DFT results

DFT-PBEsol run on MgNi2Si2 (100) [I4/mmm, no. 139], 5.7 Å slab finished: density of states within about 0.2 eV of the Fermi level = 0.483 states/eV per atom
vdW-DF3-opt1 run on Nb8Ru, (101)-oriented film, approximately 9 Å thick, {310} in cubic notation, with tantalum replacing the outermost niobium finished: density of states within about 0.2 eV of the Fermi level = 1.010 states/eV per atom
DFT-HSE06 run on ScNb2B6 [P6/mmm], (10-10) surface, 9.3 Å film finished: density of states within about 0.2 eV of the Fermi level = 0.258 states/eV per atom
DFT-HSE06 run on VCo4Al5 (110) [P4/mmm, no. 123], 7.9 Å slab finished: density of states within about 0.2 eV of the Fermi level = 0.313 states/eV per atom
DFT-PBEsol run on Au2Zn2Al, (010) film, about 14 Å thick (on the ordered crystal's own axes), with Cu for the outermost Au (remark: doubtful: the cells may differ in a second way, such as a distortion that only some of them made, so their differences needn't come from the stated change) finished: density of states within about 0.2 eV of the Fermi level = 0.314 states/eV per atom
DFT-HSE06 run on CaMgGa2Al, (100)-oriented film, ca. 11 Å thick, outermost aluminum exchanged for indium finished: density of states within about 0.2 eV of the Fermi level = 0.327 states/eV per atom
DFT (LDA) run on RbCuFCl2 (100) [I4/mcm, no. 140], 14.6 Å slab (remark: doubtful: the k-mesh, or the interpolation on it, may be too coarse) finished: density of states within about 0.2 eV of the Fermi level = 0.213 states/eV per atom
r²SCAN+rVV10 run on WRh [P4/mmm], (110) surface, 9.7 Å film finished: density of states within about 0.2 eV of the Fermi level = 0.810 states/eV per atom
DFT-PBEsol run on Rh2MoO6 (001) [P42/mnm, no. 136], 4.5 Å slab finished: density of states within about 0.2 eV of the Fermi level = 0.919 states/eV per atom
r²SCAN+SOC run on AgSn4Se5 (110) [I4/m, no. 87], 19.6 Å slab finished: density of states within about 0.2 eV of the Fermi level = 0.308 states/eV per atom
DFT-HSE06 run on Zr4CoAg (110) [P4/mmm, no. 123], 4.5 Å slab finished: density of states within about 0.2 eV of the Fermi level = 0.523 states/eV per atom, largest spin moment on one atom = 1.619 μB
MVS run on Sc2Pt5Zn, (100)-oriented film, approximately 8 Å thick, indexed in the unit cell of the ordered structure finished: density of states within about 0.2 eV of the Fermi level = 0.342 states/eV per atom
DFT-PBEsol run on ScPd7Ge2, (100) film, about 8 Å thick (on the ordered crystal's own axes) finished: density of states within about 0.2 eV of the Fermi level = 0.397 states/eV per atom
DFT (LDA) run on MgZrSb, (100)-oriented film, thickness ≈ 11 Å, indices referred to the ordered cell, Zn substituted for the outermost Mg finished: density of states within about 0.2 eV of the Fermi level = 0.455 states/eV per atom
DFT-r2SCAN run on YPtPdIn [F-43m, no. 216] finished: density of states within about 0.2 eV of the Fermi level = 0.452 states/eV per atom, mean Fermi velocity = 7.478 10⁵ m/s
DFT-HSE06 run on Sr2Ag2Ge (010) [C2/c, no. 15], 6.0 Å slab finished: density of states within about 0.2 eV of the Fermi level = 0.547 states/eV per atom
DFT-PBEsol run on MgYPt2Si2 [P-3m1], (11-20) surface, 4.2 Å film finished: density of states within about 0.2 eV of the Fermi level = 0.645 states/eV per atom
rMS-RPBEl run on BaIrNiCu [R3m] finished: density of states within about 0.2 eV of the Fermi level = 0.597 states/eV per atom, mean Fermi velocity = 2.786 10⁵ m/s
DFT-HSE06 run on L12 AuCu3 [Pm-3m], (311) surface, 4.5 Å film finished: density of states within about 0.2 eV of the Fermi level = 0.275 states/eV per atom
rev-vdW-DF2 run on WReS4 [Cm, no. 8], ultrathin sheet, 2L finished: density of states within about 0.2 eV of the Fermi level = 0.473 states/eV per atom
DFT-HSE06 run on TaSn2 (0001) [P6222, no. 180], 4.9 Å slab finished: density of states within about 0.2 eV of the Fermi level = 0.590 states/eV per atom
r²SCAN+SOC run on Pd8AuIn2 (110) [C2/m, no. 12], 7.7 Å slab finished: density of states within about 0.2 eV of the Fermi level = 0.528 states/eV per atom
DFT-HSE06 run on La3Pd2Au3 (110) [Cmcm, no. 63], 7.7 Å slab finished: density of states within about 0.2 eV of the Fermi level = 0.509 states/eV per atom
DFT-HSE06 run on Mg2CoSn (11-20) [P63/mmc, no. 194], 8.8 Å slab finished: density of states within about 0.2 eV of the Fermi level = 0.476 states/eV per atom